DFT results

Crystal	System	Method	Remark	Stable charge state at the VBM of GaN [e]	Lowest-energy charge state with the Fermi level at the GaN CBM [e]
an N dangling bond (backed by two Si) near the interface of Si3N4 on the polar faces of GaN	1.8 Å into the amorphous Si3N4 from interface 2, the N face, (000-1), of GaN against Si3N4	HISS	one site in one model; shallow levels aren't counted	0.00	-1
Al vacancy near the interface of Al0.25Ga0.75N strained in-plane to the GaN(0001) lattice	6.1 Å into Al0.25Ga0.75N from interface 2, the N-polarity (000-1) surface of GaN adjoining Al0.25Ga0.75N, 4 N first neighbours	TASK	one site in one model; shallow levels aren't counted; the defect moves or rebonds away from this site	3	-3
an O vacancy with added 2 H near the interface of SiO2 on the polar faces of GaN	0.7 Å into the amorphous SiO2 from interface 1, the Ga face, (0001), of GaN against SiO2	TASK	one site in one model; shallow levels aren't counted	2	0.00
interstitial H near the interface of Al2SiO5 on GaN(0001)	2.8 Å into the amorphous Al2SiO5 from interface 2, the N face, (000-1), of GaN against Al2SiO5, bonded to 1 O at charge +1, bonded to 1 Al at charge -1	r²SCAN	one site in one model; shallow levels aren't counted; its depth differs with its charge	1	-1